{"formula": "hexagonal PdH", "sg": "No. 194", "xc": "r2SCAN+rVV10", "net magnetization [Bohr magnetons per atom]": 0.0}
{"formula": "rhombohedral K4P3H7", "sg": "No. 146", "xc": "r²SCAN", "volume [Å3/atom]": 22}
{"formula": "rhombohedral RbPbF3", "sg": "No. 161", "xc": "r2SCAN+rVV10", "formation energy per atom [eV atom⁻¹]": -2.7}
{"formula": "tetragonal ordered K0.5Na0.5B5C", "sg": "No. 129", "xc": "GW (G₀W₀@r2SCAN)", "calculated VBM–CBM gap [eV]": 2.2}
{"formula": "RbBiO2", "sg": "Ima2", "xc": "HSE", "calculated smallest direct gap [eV]": 2.68}
{"formula": "In2O2(CN2)", "sg": "P-3m1", "xc": "r²SCAN", "electron effective mass for density of states calculations [mₑ]": 0.42, "lightest principal electron mass [mₑ]": 0.41, "heaviest principal electron mass [mₑ]": 0.45, "interband spacing to the next-higher band at the electron band edge [eV]": 2.58, "DOS effective mass m_d* for holes [mₑ]": 8.32, "hole effective mass in the lightest direction [mₑ]": 1.73}
{"formula": "monoclinic AgP2", "sg": "No. 14", "xc": "r2SCAN, averaged at 300 K", "average hole effective mass [mₑ]": 0.46}
{"formula": "orthorhombic TeO2", "sg": "No. 19", "xc": "r2SCAN+rVV10", "lowest optical phonon frequency ω_opt(Γ) [cm⁻¹]": 56, "highest optical phonon frequency for q → 0 including the nonanalytic term [cm⁻¹]": 818, "minimum principal static dielectric constant ε_s,min": 12.28}
{"formula": "tetragonal W2Re5SiB2", "sg": "No. 127", "xc": "r²SCAN", "calculated VBM–CBM gap [eV]": 0.0}
{"formula": "orthorhombic Na2BaPb", "sg": "No. 59", "xc": "r²SCAN", "volume [Å3/atom]": 37}
{"formula": "alpha-PbO2-type TiO2", "xc": "r²SCAN", "static ε_r": 65, "experiment": "TiO2 (tetragonal): static permittivity = 100 (at 1 MHz)"}
{"formula": "Rh2O3(II)", "xc": "HSE", "calculated VBM–CBM gap [eV]": 2.5, "experiment": "Rh2O3 (I, R-3c): band gap = 1.4 eV"}
{"formula": "LiMg2Al", "sg": "Fm-3m", "xc": "r²SCAN", "mass per unit volume [g/cm³]": 1.79, "cohesive energy (E_coh) [eV atom⁻¹]": 2.22, "DOS(E_F) [per eV per atom]": 0.294}
{"formula": "monoclinic K2AgAuTe2", "sg": "No. 10", "xc": "r²SCAN", "high-frequency dielectric constant": 6.04}
{"formula": "orthorhombic Al2SnO4", "sg": "No. 40", "xc": "HSE", "calculated VBM–CBM gap [eV]": 4.7}
{"formula": "orthorhombic CaTh2N2H4", "sg": "No. 44", "xc": "r²SCAN", "mass per unit volume [g/cm³]": 6.80, "cohesive energy (E_coh) [eV atom⁻¹]": 4.79}